Calculated properties

Within GGA-PBE, a 2D form of GaSbSe<sub>3</sub> (remark: doubtful) is found to have a conduction band minimum below the vacuum level of 4.2 eV.
A 2D form of Bi<sub>2</sub>SbAsSe<sub>3</sub>Te<sub>3</sub> was studied in GGA-PBEsol (remark: doubtful), where its conduction band minimum below the vacuum level equals 4.8 eV.
A 2D form of Hg<sub>3</sub>Pb<sub>2</sub>SiCl<sub>18</sub> was studied in PBEsol+D3(BJ), where its conduction band minimum below the vacuum level equals 6.2 eV.
Within GGA-PBEsol, a 2D form of As<sub>4</sub>Se<sub>3</sub>S<sub>3</sub> (remark: doubtful) is found to have a conduction band minimum below the vacuum level of 3.7 eV.
Within GGA-PBE, a 2D form of SnZnS<sub>2</sub> (remark: doubtful) is found to have a conduction band minimum below the vacuum level of 4.6 eV.
A 2D form of GeSe (uniaxial strain of +0.8% in the sheet plane, transverse to the shortest primitive vector) was studied in HSE06@PBE (remark: doubtful), where its conduction band minimum below the vacuum level equals 3.6 eV.
Within GGA-PBE, a sheet of InGaSe2 (-0.75% biaxial strain in its plane) (remark: doubtful) is found to have a conduction band minimum below the vacuum level of 4.5 eV.
A 2D form of ScAsSe<sub>2</sub>Te was studied in r²SCAN (remark: doubtful), where its conduction band minimum below the vacuum level equals 5.3 eV.
Within HSEsol, a sheet of NaBiCl4 is found to have a conduction band minimum below the vacuum level of 4.5 eV.
Within HSE06+D3(BJ), a 2D form of GeSSe (biaxially strained in plane by -1%) (remark: doubtful) is found to have a conduction band minimum below the vacuum level of 5.6 eV.
Within GGA-PBE, a 2D form of Sc<sub>2</sub>SeTe<sub>2</sub> (uniaxially strained in-plane by +3%, normal to a shortest lattice vector, remaining dimensions unchanged) is found to have a conduction band minimum below the vacuum level of 4.6 eV.
Within HSE06@PBE, a 2D form of Mg<sub>2</sub>SiSe<sub>6</sub>S (remark: doubtful) is found to have a conduction band minimum below the vacuum level of 4.4 eV.
A 2D form of In<sub>2</sub>SeS (biaxially strained in plane by +1.5%) was studied in GGA-PBEsol (remark: doubtful), where its conduction band minimum below the vacuum level equals 4.6 eV.
Within revPBE, a sheet of IrNbS4 (on the lattice of TaNbS4) is found to have a conduction band minimum below the vacuum level of 4.8 eV.
Within GGA-PBEsol, a sheet of GaTe (on the lattice of GaSe) is found to have a conduction band minimum below the vacuum level of 3.7 eV.
Within HSEsol, a 2D form of Hf<sub>3</sub>SnS<sub>8</sub> (at the lattice parameters of SnPt<sub>3</sub>S<sub>8</sub>) is found to have a conduction band minimum below the vacuum level of 6.1 eV.
Within GGA-PBE, a 2D form of InSbTe<sub>3</sub> (-2% uniaxial strain along the shortest lattice vector) (remark: doubtful: the cells may differ in a second way, such as a distortion that only some of them made, so their differences needn't come from the stated change) is found to have a conduction band minimum below the vacuum level of 4.5 eV.
Within PBE+D3, a 2D form of MgPbO<sub>2</sub> (biaxially strained in plane by +1.5%) (remark: doubtful) is found to have a conduction band minimum below the vacuum level of 1.6 eV.
Within LDA, a 2D form of Sc<sub>2</sub>Ge<sub>2</sub>Se<sub>5</sub> is found to have a conduction band minimum below the vacuum level of 5.1 eV.
A 2D form of ZrSSe was studied in r²SCAN, where its conduction band minimum below the vacuum level equals 5.7 eV.
A 2D form of SnSSe (biaxially strained in plane by +2.4%) was studied in HSE06@PBE (remark: doubtful), where its conduction band minimum below the vacuum level equals 4.9 eV.
A 2D form of SnGeS<sub>2</sub> was studied in LDA (remark: doubtful), where its conduction band minimum below the vacuum level equals 3.3 eV.
Within MS2, a sheet of Hf3SeS5 is found to have a conduction band minimum below the vacuum level of 5.1 eV.
A 2D form of PdSeO<sub>3</sub> was studied in GGA-PBE, where its conduction band minimum below the vacuum level equals 4.1 eV.
A 2D form of MoTe<sub>2</sub> was studied in LAK, where its conduction band minimum below the vacuum level equals 3.8 eV.
A 2D form of HfZrTiSe<sub>6</sub> was studied in RPBE, where its conduction band minimum below the vacuum level equals 5.2 eV.
Within SCAN, a 2D form of Bi<sub>2</sub>Te<sub>2</sub>Se (biaxially strained in plane by -0.8%) is found to have a conduction band minimum below the vacuum level of 4.4 eV.
A sheet of SnPtS4 (+2% uniaxial strain along a shortest lattice vector) was studied in BLYP, where its conduction band minimum below the vacuum level equals 4.8 eV.
Within GGA-PBEsol, a 2D form of MnBiSbTe<sub>4</sub> is found to have a conduction band minimum below the vacuum level of 4.1 eV.
A 2D form of HfPtSe<sub>2</sub>Te<sub>2</sub> (biaxially strained in plane by +0.75%) was studied in GGA-PBEsol (remark: doubtful), where its conduction band minimum below the vacuum level equals 4.6 eV.
A sheet of WMoTe4 was studied in PBE+rVV10L, where its conduction band minimum below the vacuum level equals 3.6 eV.
A 2D form of PbI<sub>2</sub> was studied in PBE0@PBE, where its conduction band minimum below the vacuum level equals 3.2 eV.